With r2SCAN, of the electrons alone, at long wavelengths, we obtain for half-Heusler TiIrSb a birefringence of 0.000 and a refractive index of 4.015.
Calculations on Hf<sub>7</sub>O<sub>10</sub>F<sub>8</sub> (P2/m, #10) with HSE06, of the electrons alone, at long wavelengths yield a birefringence of 0.260 and a refractive index of 1.778.
With HSE06, of the electrons alone, at long wavelengths, we obtain for ZnSi(BO<sub>3</sub>)<sub>2</sub> (R-3, #148) a birefringence of 0.087 and a refractive index of 1.786.
Calculations on RbCl<sub>5</sub> (Cm, #8) with r2SCAN, of the electrons alone, at long wavelengths yield a birefringence of 0.917 and a refractive index of 1.869.
With r2SCAN, of the electrons alone, at long wavelengths, we obtain for CsLi<sub>2</sub>PbCl<sub>5</sub> (P4/mmm, #123) a birefringence of 0.072 and a refractive index of 1.811.
Calculations on SbI<sub>3</sub> (Cc, #9) with r2SCAN, of the electrons alone yield a birefringence of 0.430 and a refractive index of 2.678. When SbI3 (R-3) is measured, the size of the birefringence is 0.46 (single crystal, at 700 nm, 295 K, uniaxial negative) and the refractive index is 2.78 (at 589 nm, 298 K).
Calculations on ZnTe (P6422) with r2SCAN, of the electrons alone, at long wavelengths yield a birefringence of 0.383 and a refractive index of 3.296. Experimentally, ZnTe (zincblende, F-43m) has a refractive index of 3.06 (single crystal, at 589 nm, 298 K).
With HSE06, of the electrons alone, at long wavelengths, we obtain for Li4TeO5 (P-1) a birefringence of 0.074 and a refractive index of 1.757.
Calculations on KVTeO<sub>6</sub> (Pnma, #62) with r2SCAN, of the electrons alone, at long wavelengths yield a birefringence of 0.087 and a refractive index of 2.074.
Calculations on NaZnP (P6<sub>3</sub>/mmc, #194) with r2SCAN, of the electrons alone, at long wavelengths yield a birefringence of 0.601 and a refractive index of 2.818.
With HSE06+D3, of the electrons alone, at long wavelengths, we obtain for wurtzite GaSb (P6<sub>3</sub>mc, #186) a birefringence of 0.081 and a refractive index of 3.524. Experimentally, GaSb (F-43m) has a refractive index of 3.8 (at 2200 nm).
With HSE06, of the electrons alone, at long wavelengths, we obtain for CdNb<sub>2</sub>O<sub>6</sub> (P-3, #147) a birefringence of 0.327 and a refractive index of 2.085.